Simulation summary

* a single W adatom on Cu(111) with In in a quarter of its top layer: transition-state theory on r2SCAN+rVV10 (remark: not checked against measurements; the adatom is metastable, as it's lower once it enters or rearranges the surface; functionals disagree on its spin; the added element's arrangement is assumed) surface-diffusion hop rate per path, lowest-barrier direction, 25 °C 44 s⁻¹, surface-diffusion hop rate per path, lowest-barrier direction, 100 °C 6000 s⁻¹, surface-diffusion hop rate per path, lowest-barrier direction, 250 °C 1.6e+06 s⁻¹, surface-diffusion hop rate per path, lowest-barrier direction, 400 °C 3.6e+07 s⁻¹
* a single Mo adatom on Ru(0001) with Co in a quarter of its top layer: transition-state theory on PBEsol (remark: not checked against measurements; the added element's arrangement is assumed) surface-diffusion hop rate per path, lowest-barrier direction, 25 °C 94 s⁻¹, surface-diffusion hop rate per path, lowest-barrier direction, 100 °C 12000 s⁻¹, surface-diffusion hop rate per path, lowest-barrier direction, 250 °C 3.1e+06 s⁻¹, surface-diffusion hop rate per path, lowest-barrier direction, 400 °C 6.6e+07 s⁻¹
* single Cl atom adsorbed on Co(0001): transition-state theory on RPBE (remark: the same calculation in r2SCAN+rVV10 missed its lab check on barriers) surface-diffusion hop rate per path, lowest-barrier direction, 25 °C 1.1e+10 s⁻¹, surface-diffusion hop rate per path, lowest-barrier direction, 100 °C 3.3e+10 s⁻¹, surface-diffusion hop rate per path, lowest-barrier direction, 250 °C 1.2e+11 s⁻¹
* single adatom of Ru on W(110) with one quarter of its top-layer sites taken by Sn: transition-state theory on RPBE with r2SCAN+rVV10's prefactor (remark: not checked against measurements; the added element's arrangement is assumed) surface-diffusion hop rate per path, lowest-barrier direction, 25 °C 9.4e-12 s⁻¹, surface-diffusion hop rate per path, lowest-barrier direction, 100 °C 4.3e-07 s⁻¹, surface-diffusion hop rate per path, lowest-barrier direction, 250 °C 0.086 s⁻¹, surface-diffusion hop rate per path, lowest-barrier direction, 400 °C 75 s⁻¹